Simulation summary

Compound & Symmetry & Theory & Mean distance from the Zr site to its first shell of neighbours [Å] \\
\hline
ZrSi3C2Ge2 & No. 8 & GGA-PBEsol & 2.423 \\